Simulation summary

At the DD-RSH-CAM level, carbon on the oxygen site in YAG garnet (remark: this charge state isn't settled) shows a distance from the C atom to its nearest neighbour, Al (charge -1) of 1.89 Å, a displacement of the C atom from the lattice site (charge -1) of 0.10 Å, a distance from the C atom to its nearest neighbour, Al (charge -2) of 1.84 Å and a displacement of the C atom from the lattice site (charge -2) of 0.10 Å.